Computed values

Within r2SCAN on HSE06 geometries, platinum at an interstitial site in beta-Si3N4 (charge -1, spin 1/2, about C3h symmetry, nucleus: N with 3 Si at 1.74 to 1.77 Å, 2.55 Å from the atom with the most spin, mean of 3 alike) (remark: this charge is never the stable one; in a test radical the isotropic part was over 25% off the all-electron value) is found to have a ¹⁴N Fermi contact hyperfine constant of 14.8 MHz and a ¹⁴N anisotropic hyperfine constant b (A∥ = a + 2b) of 4.50 MHz.